DFT results

| Crystal | Case | Functional | Remark | Mean phonon-defect scattering rate (2 THz) [ns⁻¹] | Mean phonon-defect scattering rate (3 THz) [ns⁻¹] | Mean phonon-defect scattering rate (4 THz) [ns⁻¹] | Mean phonon-defect scattering rate (6 THz) [ns⁻¹] | Mean phonon-defect scattering rate (8 THz) [ns⁻¹] | Mean phonon-defect scattering rate (12 THz) [ns⁻¹] |
|---|---|---|---|---|---|---|---|---|---|
| 3C-SiC | Zr_C, neutral, Zr relaxed off the site, like an interstitial beside a vacancy, 1e20 defects/cm³ | r2SCAN + T-matrix and Boltzmann transport | this method missed its lab check | 4.3 | 700 | 75 | 110 | 240 | 190 |